Simulation summary

Crystal  System  Functional  Remark  Initial-state ΔEB(W 4f) relative to the mean EB inside the electrode [eV]
W(110)/a-Al2O3/W(110) stack with 6.2 extra O atoms per nm²  model's only W atom bonded to seven W, two O and one Al in the electrode in a stack  PBEsol on r2SCAN geometries  atoms' shifts narrowly missed their lab check; one small model of the interface; the stack has a lower, rebuilt form  0.24
orthorhombic Hf0.5Zr0.5O2 film between (001)-oriented tungsten electrodes  model's only W atom bonded to seven W, one Hf and one O in the electrode in a stack  PBEsol on r2SCAN geometries  atoms' shifts narrowly missed their lab check; one small model of the interface  0.27